## Ba2CuLiP2 (space group Pnma)
r²SCAN results
V/N: 24.5 Å³ per atom